Simulation summary

Ru3Pt3Ag4Cu4 [P-1] by optB88-vdW (remark: doubtful: it includes the strain energy of another functional's geometry) -> energy of mixing from Pt3Ag2Cu2 and Ru3Ag2Cu2 in the C2/m structure 7.588 meV/atom
Ru5PtAg4Cu4 [P-1] by HSEsol (remark: doubtful: it includes the strain energy of another functional's geometry) -> energy of mixing from Pt3Ag2Cu2 and Ru3Ag2Cu2 in the C2/m structure 11.81 meV/atom